{"formula": "TiAlN2", "sg": "I-42d, tetragonal", "case": "neutral Ti-on-Al antisite defect (Ti(Al)), 32-atom cell, from the pure elements", "xc": "r2SCAN", "E_f [eV]": -1.1}
{"formula": "La2Ir3RhGe4", "sg": "P-4m2, tetragonal", "case": "neutral H interstitial defect (H(i)), 30-atom cell, from the pure elements", "xc": "GAM", "remark": "doubtful: it includes the strain energy of another functional's geometry", "E_f [eV]": 0.5}
{"formula": "Zn2CdTe3", "sg": "Cmc2_1, orthorhombic", "case": "neutral H interstitial defect (H(i)), 36-atom cell, from the pure elements", "xc": "vdW-DF2", "remark": "doubtful: it includes the strain energy of another functional's geometry", "E_f [eV]": 2.3}
{"formula": "Zr2GaN", "sg": "R3m, rhombohedral", "case": "neutral Zr vacancy (V(Zr)) (site 1 of 2), 28-atom cell, from the pure elements", "xc": "AM05", "remark": "doubtful: it includes the strain energy of another functional's geometry", "E_f [eV]": 3.8}
{"formula": "MgScZr", "sg": "P4/nmm, tetragonal", "case": "neutral Sc-on-Zr antisite defect (Sc(Zr)), 24-atom cell, from the pure elements", "xc": "HSE06", "remark": "doubtful: it includes the strain energy of another functional's geometry", "E_f [eV]": 0.0}
{"formula": "ZrTiMoPd", "sg": "F-43m, cubic", "case": "neutral Ti vacancy (V(Ti)), 32-atom cell, from the pure elements", "xc": "PET-OMat-S (machine-learned potential)", "E_f [eV]": 3.3}
{"formula": "BaCa2Au2", "sg": "Cmc2_1, orthorhombic", "case": "neutral Au vacancy (V(Au)) (7-fold site), 30-atom cell, from the pure elements", "xc": "MACE-MPA-0 (machine-learned potential)", "E_f [eV]": 1.7}
{"formula": "W3B2", "sg": "P4/mbm, tetragonal", "case": "neutral B vacancy (V(B)), 30-atom cell, W-rich", "xc": "r2SCAN+SOC", "E_f [eV]": 0.3}
{"formula": "Hf3C2Sb", "sg": "P6_3/mmc, hexagonal", "case": "neutral Hf interstitial (Hf(i)), 36-atom cell, from the pure elements", "xc": "MS0", "remark": "doubtful: it includes the strain energy of another functional's geometry", "E_f [eV]": 4.2}
{"formula": "ordered Sc7Hf0.5Ti0.5", "sg": "Amm2, orthorhombic", "case": "neutral C interstitial defect (C(i)), 32-atom cell, from the pure elements", "xc": "MACE-MPA-0 (machine-learned potential)", "E_f [eV]": -1.3}
{"formula": "Hf2TaNbC4", "sg": "R-3m, rhombohedral", "case": "neutral Nb vacancy (V(Nb)), 32-atom cell, from the pure elements", "xc": "PET-OMat-S (machine-learned potential)", "E_f [eV]": 6.2}
{"formula": "NbMo8", "sg": "I4/mmm", "case": "neutral C interstitial, 27-atom cell, Nb-rich", "xc": "HSE06", "remark": "doubtful: it includes the strain energy of another functional's geometry", "E_f [eV]": 0.9}
{"formula": "MgSc4Ag5", "sg": "P4/mmm, tetragonal", "case": "neutral Ag vacancy (V(Ag)) (site 3 of 3), 40-atom cell, from the pure elements", "xc": "MACE-MPA-0 (machine-learned potential)", "E_f [eV]": 1.5}
{"formula": "ZrTi3C2S2", "sg": "P3m1, trigonal", "case": "neutral Ti vacancy (V(Ti)) (site 3 of 3), 32-atom cell, from the pure elements", "xc": "PET-OMat-S (machine-learned potential)", "E_f [eV]": 4.4}
{"formula": "Y5Sc3Sb8", "sg": "R-3m, rhombohedral", "case": "neutral Y vacancy (V(Y)) (site 2 of 3), 32-atom cell, from the pure elements", "xc": "r2SCAN", "E_f [eV]": 5.2}
{"formula": "Mg2Zr3Pd3", "sg": "P6_3/mcm, hexagonal", "case": "neutral Pd vacancy (V(Pd)), 32-atom cell, from the pure elements", "xc": "LDA", "remark": "doubtful: it includes the strain energy of another functional's geometry", "E_f [eV]": 2.8}